Relaxed structures from a DFT study of these cases:
- an As vacancy with added H near the interface of Al2O3 on As-terminated GaAs(001)
- an As vacancy near the interface of Al2O3 on As-terminated GaAs(001)

They can include metastable forms and reference structures, such as a clean host or a free molecule. Learned potentials proposed many of the starting structures, and made any amorphous part.

A periodic cell (Al56As55Ga48H5O78, charge -1, net moment 1 μB), relaxed in r2SCAN:
242
Lattice="11.3358 0 0 0 11.3358 0 -0.0883 -0.3394 31.3893" pbc="T T T"
As 9.634 3.467 0.056
As 3.649 3.537 0.264
As 1.143 6.539 0.274
As 7.539 7.291 0.307
As 0.874 0.387 0.383
H 0.075 5.48 0.495
As 10.323 10.007 0.548
As 4.861 10.134 0.741
As 6.569 0.575 0.926
Ga 8.582 5.27 1.407
Ga 11.169 2.507 1.63
Ga 2.712 5.265 1.704
Ga 5.386 2.671 1.756
Ga 0.045 8.057 1.822
Ga 5.907 8.16 1.883
Ga 2.763 11.004 1.89
Ga 8.584 10.925 2.086
As 7.086 3.953 3.014
As 4.252 6.722 3.065
As 9.853 6.663 3.13
As 1.329 3.833 3.164
As 9.951 1.143 3.304
As 4.137 1.15 3.288
As 1.454 9.469 3.26
As 7.158 9.517 3.461
Ga 5.667 5.306 4.514
Ga 8.426 2.553 4.593
Ga 11.285 5.277 4.576
Ga 2.883 8.055 4.633
Ga 0.02 10.954 4.648
Ga 2.729 2.525 4.697
Ga 8.567 8.023 4.732
Ga 5.62 11.019 4.676
As 7.071 1.094 6.042
As 4.25 3.924 6.013
As 9.871 3.904 6.047
As 1.415 6.661 6.016
As 1.397 1.03 6.094
As 7.055 6.651 6.059
As 4.236 9.537 6.053
As 9.962 9.523 6.07
Ga 8.503 10.964 7.446
Ga 5.644 2.497 7.459
Ga 11.288 2.454 7.463
Ga 2.836 5.293 7.474
Ga 8.475 5.276 7.513
Ga 0.044 8.102 7.467
Ga 5.674 8.124 7.458
Ga 2.829 10.949 7.505
As 9.904 1.03 8.89
As 4.265 1.051 8.883
As 1.403 3.856 8.864
As 7.063 3.855 8.921
As 4.26 6.718 8.879
As 9.924 6.716 8.875
As 1.428 9.508 8.909
As 7.096 9.538 8.865
Ga 8.486 2.427 10.335
Ga 2.824 2.451 10.303
Ga -0.009 5.277 10.288
Ga 5.668 5.312 10.322
Ga 2.867 8.114 10.334
Ga 8.512 8.125 10.313
Ga -0.019 10.919 10.306
Ga 5.702 10.971 10.3
As 1.417 0.994 11.686
As 4.24 3.894 11.71
As 9.871 3.908 11.706
As 1.446 6.655 11.7
As 7.111 6.704 11.741
As 4.294 9.559 11.714
As 7.134 0.975 11.774
As 9.894 9.533 11.759
Ga 11.269 2.411 13.015
Ga 5.713 2.487 13.066
Ga -0.008 8.043 13.075
Ga 5.742 8.18 13.142
Ga 2.872 10.96 13.146
Ga 2.826 5.268 13.202
Ga 8.49 5.297 13.249
Ga 8.514 10.893 13.326
As 4.316 1.118 14.48
As 1.369 3.705 14.466
As 4.333 6.757 14.528
As 1.416 9.456 14.454
As 9.983 1.091 14.586
As 7.033 3.827 14.611
As 9.993 6.709 14.612
As 7.124 9.379 14.766
Ga 11.24 5.008 15.921
Ga 2.866 8.145 15.927
Ga 0.178 10.969 15.905
Ga 5.699 11.039 15.921
Ga 2.856 2.441 15.98
Ga 5.549 5.228 16.027
Ga 8.507 2.456 16.082
Ga 8.744 8.045 16.358
H 6.591 5.916 17.039
As 1.949 6.02 17.011
As 9.657 10.161 17.136
As 3.729 10.153 17.192
As 1.915 0.584 17.378
As 3.72 4.284 17.416
As 7.051 0.994 17.527
As 9.789 3.907 17.57
H 5.947 2.068 17.703
Al 8.671 6.083 17.99
H 1.492 6.263 18.441
Al 10.036 9.852 19.413
O 9.481 6.22 19.641
Al 4.212 10.298 19.569
O 10.956 8.322 19.962
O 5.276 0.37 20.057
O 8.379 10.137 20.099
Al 7.228 0.162 20.219
Al 7.07 6.282 20.165
O 2.338 7.551 20.235
O 2.518 10.441 20.171
O 2.656 2.05 20.275
O 4.999 8.952 20.292
Al 1.419 0.632 20.382
Al 1.245 9.112 20.389
O 0.02 10.686 20.422
O 8.173 1.707 20.501
O 0.189 2.024 20.533
O 5.395 3.244 20.456
O 0.29 4.747 20.536
O 5.252 6.163 20.515
Al 4.366 1.804 20.583
O 7.787 4.71 20.716
Al 1.543 6 20.738
Al 4.123 7.555 20.683
O 2.789 4.725 20.776
Al 9.772 4.845 20.813
Al 7.133 3.123 20.917
Al 1.446 3.347 20.878
Al 9.653 7.507 20.98
O 7.807 7.663 20.962
Al 9.92 1.719 21.224
Al 4.513 4.675 21.169
Al 7.833 9.265 21.803
O 9.607 3.327 21.982
O 9.847 6.103 22.134
O 9.613 9.003 22.131
O 7.186 10.972 22.077
O 1.084 9.108 22.159
O 1.669 0.658 22.273
Al 10.952 10.22 22.342
O 4.334 1.631 22.357
O 3.816 7.631 22.444
O 10.104 0.489 22.466
O 1.335 6.422 22.474
O 6.939 2.814 22.665
O 1.411 3.49 22.83
O 4.774 4.477 22.871
Al 3.284 0.36 23.013
Al 2.123 7.957 22.968
O 3.922 10.165 23.104
O 6.676 8.609 23.182
Al 4.923 8.818 23.209
Al 8.534 3.081 23.391
Al 1.294 1.859 23.548
Al 5.379 2.516 23.488
Al 1.291 5.106 23.647
Al 7.499 0.249 23.717
Al 9.541 5.959 23.84
O 8.612 1.583 24.244
O 11.21 10.41 24.155
O 8.486 4.544 24.327
O 5.978 0.887 24.38
O 8.745 7.402 24.416
Al 10.025 0.453 24.522
O 2.681 1.161 24.488
O 8.651 10.451 24.547
O 11.264 1.869 24.605
Al 4.571 5.038 24.581
O 11.09 5.388 24.615
O 2.731 5.584 24.581
O 2.032 8.463 24.655
Al 6.703 7.688 24.794
O 4.917 8.247 24.909
O 4.918 3.299 24.966
O 6.268 5.94 24.996
Al 9.096 8.905 25.292
Al 0.764 9.537 25.34
Al 7.497 4.916 25.808
Al 3.476 8.997 25.753
Al 5.593 0.337 26.019
O 4.216 10.589 25.998
Al 2.825 0.552 26.173
O 7.563 8.523 26.237
O 10.71 8.774 26.243
Al -0.03 2.017 26.381
Al 10.814 5.129 26.424
Al 2.709 6.04 26.353
O 1.86 10.371 26.366
O 10.289 0.554 26.502
O 4.13 5.046 26.482
O 8.996 5.631 26.599
Al 4.717 3.391 26.73
O 4.449 1.515 26.845
O 1.691 1.889 26.824
O 6.975 0.04 26.948
O 6.555 3.854 26.944
O 3.157 7.689 26.94
O 10.614 3.496 26.97
O 1.108 5.635 26.952
Al 7.709 8.419 27.964
Al 11.116 8.711 28.059
Al 10.323 0.342 28.268
O 3.756 3.164 28.423
Al 8.836 5.668 28.38
O 7.424 6.753 28.478
Al 1.709 2.372 28.568
O 9.408 8.622 28.585
Al 6.938 0.145 28.661
Al 4.436 1.405 28.744
O 11.193 1.795 28.743
Al 6.812 3.585 28.716
O 10.537 5.529 28.724
O 1.03 7.643 28.658
Al 2.954 7.722 28.731
O 0.185 10.361 28.651
O 8.48 4.033 28.875
Al 1.032 5.759 28.885
O 5.139 -0.224 29.023
O 6.235 1.945 28.982
O 8.803 0.028 29.118
O 2.65 0.902 29.07
Al 10.54 3.566 29.077
O 1.067 3.916 29.143
O 2.9 5.915 29.06
O 7.113 9.537 29.221
O 4.84 7.8 29.275
O 5.658 4.875 29.376
O 2.938 9.438 29.364
Al 1.741 10.752 29.546
Al 3.899 4.509 29.62
Al 6.108 6.582 29.724
Al 4.749 9.551 29.736
Al 8.81 9.732 29.938
H 6.871 0.395 30.86

A periodic cell (Al56As55Ga48H5O78, charge -2), relaxed in r2SCAN:
242
Lattice="11.3358 0 0 0 11.3358 0 -0.0883 -0.3394 31.3893" pbc="T T T"
As 9.638 3.461 0.08
As 3.655 3.55 0.266
As 1.169 6.553 0.296
As 7.528 7.275 0.32
As 0.877 0.374 0.39
H 0.098 5.491 0.488
As 10.319 9.996 0.549
As 4.862 10.12 0.736
As 6.567 0.564 0.935
Ga 8.576 5.259 1.427
Ga 11.172 2.494 1.653
Ga 2.715 5.259 1.728
Ga 5.383 2.663 1.765
Ga 0.049 8.042 1.846
Ga 5.902 8.144 1.897
Ga 2.766 10.985 1.9
Ga 8.584 10.91 2.097
As 7.088 3.931 3.037
As 4.255 6.705 3.097
As 1.336 3.817 3.189
As 9.853 6.646 3.152
As 4.14 1.132 3.3
As 9.953 1.122 3.325
As 1.457 9.455 3.281
As 7.158 9.499 3.475
Ga 5.672 5.281 4.545
Ga 8.428 2.529 4.623
Ga 11.286 5.258 4.604
Ga 2.734 2.499 4.722
Ga 2.881 8.035 4.666
Ga 0.023 10.933 4.678
Ga 5.622 10.998 4.7
Ga 8.566 8.003 4.756
As 4.259 3.889 6.043
As 1.407 1.002 6.124
As 7.075 1.066 6.074
As 9.878 3.877 6.078
As 1.414 6.638 6.053
As 7.065 6.623 6.089
As 4.241 9.513 6.084
As 9.967 9.495 6.098
Ga 11.299 2.425 7.498
Ga 5.651 2.46 7.507
Ga 2.839 5.257 7.503
Ga 0.041 8.078 7.518
Ga 5.679 8.091 7.491
Ga 2.834 10.918 7.548
Ga 8.51 10.932 7.482
Ga 8.48 5.245 7.554
As 4.271 1.012 8.933
As 9.92 0.994 8.922
As 1.419 3.817 8.9
As 4.269 6.672 8.906
As 9.925 6.682 8.926
As 7.103 9.502 8.898
As 7.076 3.817 8.966
As 1.436 9.479 8.96
Ga 0.007 5.238 10.33
Ga 2.831 2.412 10.367
Ga 8.513 2.386 10.381
Ga 5.663 5.262 10.371
Ga 2.88 8.061 10.371
Ga 8.502 8.091 10.372
Ga -0.006 10.901 10.371
Ga 5.708 10.918 10.352
As 9.907 3.86 11.749
As 1.466 6.605 11.741
As 7.155 0.927 11.805
As 1.422 0.977 11.769
As 4.243 3.854 11.779
As 7.083 6.666 11.792
As 4.301 9.489 11.757
As 9.908 9.492 11.8
Ga -0.012 2.438 13.148
Ga 5.729 2.42 13.114
Ga 0.019 8.005 13.117
Ga 8.521 5.276 13.249
Ga 5.693 8.093 13.247
Ga 2.883 10.891 13.189
Ga 2.805 5.216 13.295
Ga 8.53 10.846 13.377
As 4.346 1.015 14.509
As 1.45 9.385 14.507
As 10.005 1.049 14.63
As 7.108 3.78 14.627
As 10.04 6.629 14.609
As 1.442 3.678 14.658
As 4.256 6.697 14.694
As 7.136 9.31 14.797
Ga 5.242 4.787 15.869
Ga 0.195 10.902 15.933
Ga 5.702 10.941 15.981
Ga 3.008 2.347 16.111
Ga -0.008 5.05 16.083
Ga 2.681 7.992 16.147
Ga 8.521 2.372 16.152
Ga 8.782 7.963 16.313
As 9.639 10.102 17.114
As 3.727 10.056 17.248
As 1.925 0.508 17.415
As 7.051 0.924 17.556
As 9.788 3.842 17.623
As 3.974 3.955 17.609
As 1.299 6.493 17.615
H 5.964 1.996 17.727
H 0.187 7.542 17.66
Al 8.812 6.065 17.981
H 7.104 6.179 18.566
Al 10.048 9.861 19.4
O 9.472 6.255 19.639
Al 4.237 10.32 19.612
O 5.287 0.409 20.042
O 10.965 8.351 20.001
O 8.401 10.16 20.101
Al 7.236 0.184 20.186
Al 7.06 6.277 20.209
O 2.406 7.675 20.244
O 2.552 10.499 20.221
O 2.642 2.088 20.262
Al 1.423 0.669 20.363
Al 1.522 6.055 20.403
O 5.048 9.019 20.411
Al 1.274 9.163 20.398
O 0.032 10.708 20.402
O 8.171 1.731 20.501
Al 4.363 1.854 20.517
O 0.181 2.041 20.519
O 5.407 3.283 20.486
O 0.26 4.746 20.496
O 5.255 6.199 20.54
O 7.799 4.726 20.721
O 2.772 4.766 20.679
Al 4.15 7.606 20.719
Al 1.435 3.392 20.836
Al 9.777 4.855 20.791
Al 7.133 3.144 20.921
O 7.801 7.688 20.928
Al 9.656 7.531 20.982
Al 4.476 4.704 21.135
Al 9.917 1.743 21.213
Al 7.821 9.288 21.784
O 9.607 3.343 21.987
O 9.823 6.117 22.113
O 9.597 9.015 22.143
O 7.179 10.992 22.063
O 1.085 9.149 22.165
O 1.657 0.682 22.262
O 4.332 1.646 22.313
O 1.33 6.435 22.305
Al 10.944 10.233 22.323
O 10.092 0.502 22.452
O 3.828 7.644 22.472
O 6.936 2.847 22.671
O 1.416 3.513 22.778
O 4.73 4.492 22.844
Al 2.104 7.929 22.904
Al 3.277 0.386 22.976
O 6.675 8.629 23.177
Al 4.92 8.854 23.201
O 3.903 10.195 23.175
Al 8.532 3.103 23.388
Al 1.302 1.897 23.514
Al 5.358 2.544 23.452
Al 1.285 5.158 23.505
Al 7.49 0.274 23.699
Al 9.529 5.983 23.808
O 11.187 10.419 24.14
O 8.61 1.603 24.237
O 8.489 4.567 24.328
O 5.971 0.911 24.365
O 8.74 7.415 24.413
Al 10.021 0.47 24.486
O 2.692 1.205 24.463
Al 4.54 5.06 24.543
O 11.096 5.416 24.541
O 2.695 5.618 24.512
O 8.636 10.476 24.542
O -0.067 1.884 24.57
O 2.008 8.424 24.616
Al 6.686 7.717 24.789
O 4.925 3.33 24.943
O 4.918 8.286 24.911
O 6.257 5.966 24.985
Al 9.09 8.928 25.27
Al 0.758 9.518 25.285
Al 3.452 9.035 25.714
Al 7.492 4.95 25.796
Al 5.595 0.366 26.004
O 4.221 10.615 26.02
Al 2.827 0.563 26.133
O 7.565 8.54 26.234
O 10.708 8.789 26.224
Al -0.024 2.036 26.337
Al 10.82 5.127 26.325
Al 2.663 6.086 26.275
O 1.874 10.359 26.29
O 4.071 5.066 26.435
O 10.292 0.585 26.492
O 9.02 5.643 26.597
Al 4.702 3.427 26.703
O 4.452 1.549 26.829
O 1.685 1.876 26.816
O 6.974 0.074 26.942
O 10.641 3.519 26.928
O 6.54 3.898 26.936
O 1.072 5.677 26.924
O 3.135 7.714 26.909
Al 7.723 8.431 27.958
Al 11.123 8.74 28.031
Al 10.33 0.378 28.253
O 3.753 3.188 28.41
Al 8.859 5.667 28.377
O 7.448 6.763 28.484
Al 1.702 2.383 28.552
O 1.024 7.662 28.646
O 9.422 8.65 28.575
O 0.198 10.392 28.628
Al 6.94 0.169 28.653
Al 4.437 1.427 28.722
Al 6.806 3.606 28.701
Al 2.953 7.737 28.7
O 11.189 1.827 28.76
O 10.534 5.528 28.815
O 8.48 4.033 28.868
Al 1.024 5.778 28.854
O 5.143 -0.203 29.026
O 6.234 1.966 28.977
O 8.811 0.056 29.109
O 2.651 0.922 29.07
Al 10.553 3.593 29.121
O 1.083 3.936 29.132
O 2.89 5.939 29.057
O 7.128 9.554 29.214
O 4.851 7.816 29.251
O 2.94 9.453 29.346
O 5.65 4.895 29.366
Al 1.746 10.769 29.54
Al 3.888 4.53 29.61
Al 6.114 6.596 29.715
Al 4.749 9.564 29.721
Al 8.826 9.762 29.92
H 6.876 0.382 30.87

A periodic cell (Al56As55Ga48H5O78, charge -2), relaxed in r2SCAN:
242
Lattice="11.3358 0 0 0 11.3358 0 -0.0883 -0.3394 31.3893" pbc="T T T"
As 9.634 3.465 0.049
As 3.643 3.53 0.269
As 1.123 6.522 0.271
As 7.54 7.288 0.314
As 0.876 0.389 0.385
H 0.056 5.466 0.507
As 10.326 10.011 0.554
As 4.862 10.133 0.743
As 6.567 0.574 0.925
Ga 8.577 5.264 1.4
Ga 11.165 2.505 1.626
Ga 2.704 5.262 1.699
Ga 5.38 2.664 1.752
Ga 0.038 8.055 1.811
Ga 5.903 8.158 1.881
Ga 2.761 11.002 1.886
Ga 8.579 10.924 2.084
As 7.078 3.949 2.998
As 4.241 6.722 3.052
As 9.845 6.661 3.116
As 1.319 3.834 3.157
As 1.449 9.463 3.245
As 4.13 1.149 3.28
As 9.943 1.144 3.297
As 7.151 9.517 3.455
Ga 5.656 5.3 4.495
Ga 8.413 2.553 4.581
Ga 11.272 5.279 4.565
Ga 2.872 8.053 4.622
Ga 0.013 10.947 4.632
Ga 2.718 2.524 4.684
Ga 8.56 8.018 4.717
Ga 5.609 11.018 4.665
As 7.056 1.097 6.024
As 4.237 3.924 5.992
As 9.852 3.91 6.026
As 7.042 6.647 6.03
As 1.4 6.663 5.998
As 4.221 9.538 6.033
As 9.957 9.514 6.048
As 1.384 1.029 6.07
Ga 5.626 2.498 7.444
Ga 11.27 2.456 7.432
Ga 5.658 8.116 7.427
Ga 8.493 10.958 7.413
Ga 2.819 5.294 7.451
Ga 8.455 5.281 7.496
Ga 0.029 8.098 7.462
Ga 2.812 10.951 7.486
As 9.886 1.032 8.845
As 1.381 3.859 8.824
As 4.237 6.724 8.845
As 7.086 9.526 8.815
As 4.241 1.055 8.858
As 7.035 3.869 8.895
As 9.906 6.709 8.862
As 1.412 9.516 8.889
Ga 5.69 10.952 10.244
Ga 8.466 2.429 10.284
Ga 2.791 2.464 10.275
Ga -0.025 5.262 10.277
Ga 5.629 5.322 10.303
Ga 2.851 8.118 10.314
Ga 8.487 8.127 10.29
Ga 11.296 10.937 10.278
As 1.394 1.009 11.661
As 7.104 0.977 11.691
As 4.189 3.906 11.679
As 9.862 3.861 11.673
As 1.428 6.658 11.664
As 7.082 6.707 11.706
As 4.294 9.562 11.674
As 9.872 9.553 11.713
Ga 11.254 2.393 13.05
Ga 5.671 2.466 12.986
Ga -0.02 8.066 13.028
Ga 5.718 8.176 13.132
Ga 2.872 10.976 13.094
Ga 2.791 5.283 13.208
Ga 8.457 5.254 13.175
Ga 8.485 10.938 13.251
As 4.254 1.167 14.45
As 1.409 9.509 14.375
As 1.285 3.757 14.489
As 6.958 3.801 14.501
As 9.917 6.729 14.479
As 4.314 6.761 14.52
As 9.929 1.065 14.615
As 7.09 9.5 14.686
Ga 11.103 5.11 15.91
Ga 2.803 8.166 15.879
Ga 0.131 10.948 15.904
Ga 5.631 11.094 15.895
Ga 2.8 2.499 15.987
Ga 8.459 2.516 16.02
Ga 5.599 5.3 16.065
Ga 8.59 8.061 16.173
As 1.851 6.09 16.98
Al 7.726 5.969 17.173
As 10.501 9.197 17.173
As 3.701 10.157 17.177
As 1.884 0.593 17.361
As 3.656 4.364 17.383
As 7.081 0.968 17.48
As 9.482 4.162 17.506
H 6.049 2.06 17.764
H 1.445 6.406 18.408
H 6.941 6.415 18.624
Al 10.09 9.758 19.422
Al 4.239 10.294 19.561
O 9.336 6.254 19.856
O 5.317 0.368 20.043
Al 7.462 6.273 20.148
O 11.018 8.262 20.14
O 8.46 10.145 20.075
Al 7.277 0.132 20.221
O 2.555 10.456 20.18
O 2.674 2.046 20.273
O 2.409 7.551 20.272
O 5.026 8.975 20.319
Al 1.435 0.631 20.357
Al 1.304 9.096 20.42
O 0.051 10.665 20.417
O 8.206 1.684 20.492
O 0.206 2.029 20.512
O 5.407 3.218 20.452
O 0.311 4.765 20.544
Al 4.381 1.787 20.585
O 5.332 6.153 20.563
Al 4.229 7.526 20.709
O 7.822 4.629 20.767
O 2.817 4.723 20.796
Al 1.577 6.015 20.755
Al 7.137 3.076 20.911
Al 1.472 3.36 20.873
Al 9.793 4.863 20.879
Al 9.693 7.498 21.128
O 7.824 7.709 21.096
Al 9.948 1.717 21.228
Al 4.57 4.69 21.156
Al 7.878 9.278 21.888
O 9.658 3.304 22.019
O 7.232 10.977 22.079
O 9.652 9.032 22.234
O 1.164 9.148 22.197
O 1.673 0.662 22.271
O 9.913 6.074 22.266
O 4.346 1.598 22.358
Al 11.012 10.234 22.353
O 10.148 0.497 22.48
O 1.367 6.433 22.499
O 3.872 7.63 22.478
O 6.955 2.76 22.664
O 1.417 3.495 22.838
O 4.789 4.412 22.876
Al 3.28 0.346 23.016
Al 2.176 7.962 22.982
O 3.91 10.152 23.186
O 6.703 8.677 23.278
Al 4.947 8.826 23.254
Al 8.545 3.069 23.388
Al 1.3 1.863 23.544
Al 5.374 2.535 23.469
Al 7.509 0.258 23.731
Al 1.293 5.109 23.659
Al 9.555 5.931 23.942
O 11.251 10.432 24.176
O 8.631 1.58 24.259
O 5.985 0.876 24.389
O 8.485 4.511 24.357
Al 10.046 0.456 24.513
O 2.683 1.158 24.495
O 8.74 7.385 24.47
O -0.057 1.881 24.615
Al 4.584 5.02 24.578
O 2.751 5.563 24.589
O 8.673 10.462 24.566
O 11.117 5.369 24.691
O 2.045 8.435 24.684
Al 6.713 7.685 24.836
O 4.944 3.287 24.982
O 6.273 5.929 25.011
O 4.926 8.232 24.952
Al 9.101 8.911 25.3
Al 0.782 9.525 25.346
Al 7.492 4.891 25.82
Al 3.486 8.995 25.772
Al 5.606 0.336 26.026
O 4.231 10.585 26.035
Al 2.836 0.543 26.176
O 7.573 8.54 26.267
O 10.722 8.773 26.252
Al -0.01 2.014 26.38
Al 2.732 6.038 26.351
O 1.878 10.355 26.381
O 10.31 0.56 26.523
O 4.144 5.038 26.499
Al 10.841 5.122 26.497
O 8.995 5.605 26.608
Al 4.726 3.385 26.74
O 1.704 1.877 26.845
O 4.46 1.514 26.859
O 6.988 0.056 26.964
O 10.635 3.476 27.022
O 6.559 3.842 26.969
O 1.152 5.617 26.989
O 3.17 7.682 26.962
Al 7.726 8.421 27.985
Al 11.131 8.709 28.063
Al 10.345 0.346 28.281
O 3.761 3.159 28.44
Al 8.839 5.66 28.383
O 7.436 6.754 28.493
Al 1.726 2.367 28.588
O 9.426 8.621 28.602
Al 6.952 0.148 28.674
Al 6.817 3.581 28.736
O 10.554 5.529 28.682
O 1.042 7.641 28.673
Al 2.966 7.719 28.744
O 0.198 10.356 28.663
Al 4.447 1.4 28.751
O 11.222 1.779 28.795
O 8.482 4.036 28.897
Al 1.055 5.758 28.906
O 5.153 -0.228 29.033
O 6.242 1.942 29.009
O 8.82 0.035 29.128
O 2.667 0.896 29.091
Al 10.562 3.547 29.078
O 2.918 5.921 29.106
O 1.081 3.914 29.167
O 7.133 9.542 29.239
O 4.857 7.803 29.282
O 5.665 4.873 29.396
O 2.947 9.435 29.378
Al 3.908 4.504 29.634
Al 1.752 10.749 29.552
Al 6.115 6.581 29.732
Al 4.757 9.551 29.742
Al 8.831 9.742 29.943
H 6.87 0.396 30.861

A periodic cell (Al56As55Ga48H5O78, charge -2), relaxed in r2SCAN:
242
Lattice="11.3358 0 0 0 11.3358 0 -0.0883 -0.3394 31.3893" pbc="T T T"
As 9.644 3.465 0.062
As 3.659 3.537 0.264
As 1.16 6.542 0.28
As 7.545 7.287 0.302
As 0.884 0.382 0.386
H 0.091 5.482 0.497
As 10.33 10.001 0.545
As 4.871 10.127 0.739
As 6.58 0.569 0.924
Ga 8.596 5.268 1.414
Ga 11.183 2.505 1.636
Ga 2.726 5.264 1.712
Ga 5.4 2.668 1.756
Ga 0.06 8.053 1.83
Ga 5.921 8.156 1.887
Ga 2.779 11 1.893
Ga 8.598 10.92 2.09
As 7.104 3.945 3.017
As 4.271 6.715 3.071
As 9.87 6.657 3.136
As 1.348 3.828 3.171
As 4.156 1.145 3.29
As 9.969 1.137 3.308
As 1.473 9.464 3.264
As 7.175 9.51 3.464
Ga 5.691 5.298 4.523
Ga 8.449 2.547 4.605
Ga 11.306 5.272 4.588
Ga 2.904 8.051 4.644
Ga 2.753 2.52 4.707
Ga 8.586 8.017 4.742
Ga 0.042 10.949 4.658
Ga 5.642 11.014 4.686
As 4.279 3.915 6.02
As 1.441 6.653 6.026
As 1.425 1.022 6.101
As 7.098 1.085 6.052
As 9.898 3.895 6.058
As 7.082 6.638 6.066
As 4.262 9.528 6.063
As 9.989 9.513 6.075
Ga -0.014 2.447 7.48
Ga 5.676 2.489 7.478
Ga 2.87 5.286 7.488
Ga 8.505 5.268 7.532
Ga 0.069 8.095 7.485
Ga 5.702 8.11 7.471
Ga 2.86 10.943 7.522
Ga 8.534 10.952 7.462
As 4.301 1.041 8.898
As 9.939 1.017 8.9
As 1.447 3.845 8.874
As 7.096 3.846 8.938
As 4.293 6.707 8.896
As 9.959 6.704 8.893
As 1.46 9.499 8.921
As 7.132 9.515 8.871
Ga 2.87 2.449 10.332
Ga 0.045 5.27 10.308
Ga 8.54 8.106 10.341
Ga 0.019 10.912 10.331
Ga 5.742 10.949 10.311
Ga 8.528 2.415 10.355
Ga 5.703 5.302 10.355
Ga 2.897 8.105 10.357
As 1.461 0.989 11.706
As 4.284 3.881 11.746
As 9.93 3.891 11.71
As 1.502 6.635 11.728
As 4.327 9.55 11.726
As 7.173 0.952 11.774
As 7.147 6.688 11.772
As 9.937 9.515 11.773
Ga -0.009 2.413 13.053
Ga 5.782 2.476 13.094
Ga 0.041 8.024 13.095
Ga 5.733 8.143 13.175
Ga 2.917 10.957 13.175
Ga 8.543 5.25 13.266
Ga 2.908 5.276 13.278
Ga 8.557 10.887 13.335
As 4.351 1.128 14.51
As 1.413 3.711 14.519
As 1.47 9.435 14.47
As 10.042 1.069 14.603
As 7.079 3.82 14.622
As 4.456 6.687 14.636
As 10.032 6.693 14.616
As 7.146 9.382 14.747
Ga 2.925 8.102 15.927
Ga 0.226 10.944 15.928
Ga 5.723 11.023 15.934
Ga 11.27 5.02 15.979
Ga 2.937 2.491 16.051
Ga 8.549 2.45 16.065
Ga 6 5.443 16.323
Ga 8.71 8.009 16.315
As 1.997 6.003 17.062
As 9.691 10.111 17.117
As 3.759 10.121 17.208
As 1.956 0.577 17.398
As 3.822 4.343 17.445
As 7.094 0.972 17.527
As 9.746 3.939 17.604
H 5.995 2.048 17.714
Al 8.494 6.082 17.902
H 1.494 6.277 18.482
H 6.957 6.416 18.677
Al 10.035 9.831 19.393
O 9.321 6.255 19.613
Al 4.215 10.283 19.582
O 5.27 0.366 20.047
O 10.951 8.295 19.978
O 8.383 10.124 20.1
Al 7.23 0.157 20.175
O 2.523 10.441 20.19
Al 1.409 0.633 20.34
O 2.638 2.057 20.275
Al 7.053 6.294 20.273
O 2.34 7.57 20.254
O 4.991 8.962 20.37
Al 1.24 9.116 20.395
O 0.017 10.671 20.409
O 8.158 1.705 20.491
O 0.171 2.023 20.505
O 5.369 3.234 20.455
O 0.254 4.764 20.497
Al 4.346 1.792 20.566
O 5.231 6.162 20.604
O 7.743 4.696 20.722
Al 9.726 4.852 20.734
Al 1.51 6.016 20.696
Al 4.112 7.554 20.724
Al 1.415 3.358 20.842
O 2.75 4.733 20.775
Al 7.104 3.106 20.906
Al 9.614 7.513 20.968
O 7.77 7.681 21.044
Al 9.903 1.729 21.203
Al 4.473 4.657 21.159
Al 7.828 9.29 21.828
O 9.587 3.332 21.96
O 9.821 6.093 22.093
O 9.608 9.013 22.14
O 7.179 10.988 22.067
O 1.075 9.119 22.166
O 1.639 0.655 22.258
O 4.317 1.61 22.344
Al 10.947 10.231 22.328
O 1.305 6.425 22.449
O 10.097 0.501 22.454
O 3.793 7.631 22.481
O 6.916 2.806 22.657
O 1.377 3.49 22.804
O 4.73 4.433 22.867
Al 3.249 0.358 22.998
Al 2.095 7.95 22.968
O 6.655 8.653 23.223
Al 4.898 8.832 23.223
O 3.869 10.162 23.168
Al 8.516 3.087 23.366
Al 1.267 1.863 23.523
Al 5.348 2.523 23.47
Al 1.268 5.104 23.61
Al 7.479 0.263 23.707
Al 9.522 5.96 23.799
O 11.193 10.421 24.148
O 8.598 1.594 24.234
O 8.467 4.549 24.309
O 5.96 0.89 24.378
O 8.739 7.398 24.407
Al 10.008 0.462 24.502
O 2.657 1.174 24.475
O 8.634 10.462 24.541
O 11.248 1.876 24.596
Al 4.542 5.029 24.568
O 11.068 5.384 24.585
O 2.702 5.574 24.562
O 1.993 8.435 24.662
Al 6.667 7.7 24.806
O 4.888 8.25 24.926
O 4.915 3.298 24.967
O 6.245 5.944 24.984
Al 9.079 8.908 25.27
Al 0.739 9.533 25.326
Al 3.441 9.013 25.749
Al 7.482 4.923 25.791
Al 5.582 0.343 26.016
O 4.205 10.597 26.016
Al 2.813 0.556 26.155
O 7.554 8.523 26.234
O 10.69 8.782 26.238
Al 2.68 6.052 26.328
O 1.855 10.362 26.338
Al -0.041 2.019 26.367
Al 10.798 5.124 26.384
O 10.277 0.561 26.502
O 4.097 5.048 26.468
O 8.988 5.624 26.594
Al 4.703 3.4 26.726
O 4.439 1.524 26.842
O 1.677 1.881 26.821
O 6.964 0.048 26.949
O 6.541 3.87 26.941
O 1.078 5.648 26.938
O 3.134 7.694 26.936
O 10.612 3.5 26.964
Al 7.707 8.42 27.961
Al 11.106 8.717 28.05
Al 10.316 0.349 28.266
O 3.744 3.169 28.42
Al 8.831 5.661 28.376
O 7.421 6.753 28.475
Al 1.697 2.372 28.562
O 9.402 8.627 28.585
O 0.182 10.367 28.642
Al 6.93 0.15 28.661
Al 4.426 1.409 28.738
Al 6.8 3.59 28.709
O 1.015 7.646 28.656
Al 2.944 7.723 28.725
O 11.183 1.8 28.751
O 10.523 5.527 28.754
O 8.469 4.028 28.875
Al 1.017 5.763 28.872
O 5.132 -0.219 29.028
O 6.225 1.95 28.979
O 8.796 0.029 29.117
O 2.641 0.905 29.068
Al 10.535 3.572 29.086
O 1.063 3.92 29.134
O 2.885 5.918 29.055
O 7.106 9.537 29.217
O 4.835 7.799 29.271
O 5.646 4.88 29.371
O 2.933 9.439 29.359
Al 1.736 10.754 29.545
Al 3.886 4.514 29.617
Al 6.105 6.584 29.722
Al 4.745 9.551 29.732
Al 8.803 9.732 29.94
H 6.886 0.383 30.858
